Calculated properties

- Co segregated at the Σ5 (210)[001] symmetric tilt grain boundary in bcc Nb, replacing niobium 1.2 Å from the grain-boundary plane, one solute atom for every 0.98 nm²: r2SCAN (remark: this method missed its lab check; the two sides sheared, so it depends on the coverage) segregation energy from substitutional solution in bulk niobium (negative when the solute is bound) -0.11 eV